DFT results

1. formation of Ir* and F* from IrF* on the Ir(111) surface with B preadsorbed at an areal density of 23.3 nm⁻², A = 1.03 nm²: optB88-vdW//rev-vdW-DF2 (remark: this method puts whole depositions too far uphill; the surface itself rearranges; the search may have missed a lower arrangement of the layer) reaction energy with each species adsorbed separately -1.11 eV
2. bare Si(100)-p(2×2) with asymmetric dimers, reaction Si2Cl6 → SiCl3* + SiCl3* (dissociative adsorption; SiCl3 = trichlorosilyl), simulation cell of area 1.18 nm²: rev-vdW-DF2//r²SCAN+rVV10 (remark: not checked against measurements) product energy relative to the isolated reactants -2.77 eV, reaction energy from separated reactants to product at the most stable site found -2.85 eV
3. dissociation of adsorbed CH3CH2OH into adsorbed CH3CH2O and H on (CH3)3CN-precovered Mo(110) (2.9 (CH3)3CN per nm²), A = 1.75 nm²: RPBE//rev-vdW-DF2 (remark: not checked against measurements) reaction energy with each species adsorbed separately -1.09 eV
4. amorphous Si2N2O with 1.7 NH2, 3.4 OH and 3.4 NH per nm², reaction NH2* + N2H4 → NHNH2* + NH3 (surface group's replacement), simulation cell of area 1.18 nm²: HSE06-D3(BJ)//r²SCAN+rVV10 (remark: not checked against measurements; its edge-sharing tetrahedra may be unusually reactive; one patch of a glass that a learned potential made) energy of the separated products relative to the separated reactants -0.07 eV, reaction energy ΔEr before product desorption, referenced to the separated reactants -0.58 eV, desorption energy of the gaseous byproduct 0.51 eV
5. CH3CHNCH3* → CH3CNCH3* + H* on η2-CuAl(001) (Al/Cu-terminated, axis convention b < c < a): optB88-vdW//rev-vdW-DF2 (remark: not checked against measurements) reaction energy with each species adsorbed separately 0.11 eV
6. elementary step AlH2F* → AlHF* + H* at the Al/Ru-terminated (110) surface of RuAl: r²SCAN+rVV10//rev-vdW-DF2 (remark: this method puts whole depositions too far uphill; the slab's lower magnetic state isn't used) reaction energy with each species adsorbed separately 0.03 eV
7. reaction HfCp2(NH)Cl2* → HfCp2(NH)Cl* + Cl* on Hf/N-terminated HfN(100): optB88-vdW//rev-vdW-DF2 (remark: this method puts whole depositions too far uphill) reaction energy with each species adsorbed separately -0.72 eV
8. reaction Al(CH3CH(CH2)CH3)3* + CuCl* → Al(CH3CH(CH2)CH3)3Cl* + Cu* on Al/Cu-terminated θ-CuAl2(101): r²SCAN+rVV10//rev-vdW-DF2 (remark: this method puts whole depositions too far uphill) reaction energy with each species adsorbed separately 0.05 eV